rhombohedral Sc3YAs4 in R-3m by optB88-vdW -> calculated band-gap energy 0.00 eV